[r2SCAN+rVV10] a shorted capacitor of wurtzite Ga0.67Sc0.33N (0001) between Ru-ended RuAl(001) electrodes, 8 cation planes thick, ordered alloy with zigzag chains of the rarer cation, CsCl-type RuAl strained to fit the film, single domain, at the interface that the polarization points toward (remark: not checked against measurements; an interface reacted): areal density of contacts from the film's Ga to the electrode's Ru = 23.5 per nm², shortest length of contacts from the film's Ga to the electrode's Ru = 2.43 Å, mean length of contacts from the film's Ga to the electrode's Ru = 2.68 Å, areal density of contacts from the film's Sc to the electrode's Ru = 14.1 per nm², shortest length of contacts from the film's Sc to the electrode's Ru = 2.58 Å, mean length of contacts from the film's Sc to the electrode's Ru = 3.00 Å